ZrTa2Al (P4mm) / r2SCAN meta-GGA / E_form: -0.2 eV atom⁻¹
Ag1 Cl6 Pb1 Pu1 (P4₂nm) / r²SCAN+U / E_form: -1.7 eV atom⁻¹
Ag1 C1 Rh1 Sr2 (P4/mmm) / r2SCAN meta-GGA / E_form: -0.2 eV atom⁻¹
CuMgAs2O7 (P21/c) / r2SCAN meta-GGA / E_form: -1.6 eV atom⁻¹